Computed values

HfSnPtSe<sub>6</sub> (Cm, monoclinic), two-dimensional structure, N = 2 layers by HSE06+D3 → computed lowest direct bandgap 1.815 eV
CaCuIn<sub>4</sub> (P2<sub>1</sub>/m, monoclinic), neutral In-on-Cu antisite defect (InCu), 24-atom host supercell by optB88-vdW → electronic DOS in a window of about ±0.4 eV centered on the Fermi energy 0.335 states/eV per atom
VTeSe<sub>4</sub> (P-1, triclinic), two-dimensional structure, N = 2 layers by r2SCAN+rVV10 → electronic DOS in a window of about ±0.2 eV centered on the Fermi energy 0.332 states/eV per atom
orthorhombic Li₂TlAsSe₂S₂ (Fmm2) by r²SCAN → m<sub>h</sub>* (harmonic average over directions) 0.502 m0, modulus of rigidity (Hill average) 13.11 GPa, isotropic Young's modulus in the Voigt–Reuss–Hill (VRH) scheme 33.93 GPa, maximum zone-centre vibrational frequency of the computational cell 400.8 cm-1, energy relative to the composition-weighted average of Li<sub>2</sub>TlAsS<sub>4</sub> and Li<sub>2</sub>TlAsSe<sub>4</sub> in their I-42m forms 3.199 meV/atom, Hill-averaged Poisson ratio 0.294